First-principles data

C5H8ClN3 (C2/m) / r²SCAN+rVV10 / distance to the next valence band: 0.13 eV